First-principles data

| Formula | Symmetry | Method | Remark | Energy of mixing from Cd3Hg2Se4Te and Cd3Zn2Se4Te in the Cm structure [meV/atom] |
|---|---|---|---|---|
| monoclinic Cd₃ZnHgSe₄Te | Cm, monoclinic | HSE06 | doubtful: it includes the strain energy of another functional's geometry | 4.635 |